Computed values

r²SCAN+rVV10 gives Ba3Zn2Bi2Sb2 [C2/m] a Ba 5d projected DOS at the Fermi level (states/eV per Ba atom) of 0.11, a Zn 3d projected DOS at the Fermi level (states/eV per Zn atom) of 0.006, a Bi 6s projected DOS at the Fermi level (states/eV per Bi atom) of 0.003, a Bi 6p projected DOS at the Fermi level (states/eV per Bi atom) of 0.26, a Sb 5s projected DOS at the Fermi level (states/eV per Sb atom) of 0.015 and a Sb 5p projected DOS at the Fermi level (states/eV per Sb atom) of 0.24.

r²SCAN gives stannite-type copper zinc silicon selenide a Zn quadrupolar coupling magnitude of 7.60 MHz, a highest Zn NQR frequency of 2.28 MHz, a Si-site V_zz of 0.171 ×10²¹ V/m², an asymmetry parameter of the electric field gradient at Si of 0.00, a Se-site V_zz of 24.2 ×10²¹ V/m² and an asymmetry parameter of the electric field gradient at Se of 0.47.

r²SCAN predicts that CoPt2 [Cmcm, No. 63] has a calculated E_gap with SO coupling of 0.00 eV.

HSE gives K7O2ICl2 [I4/mmm, No. 139] a calculated electronic band gap of 2.13 eV.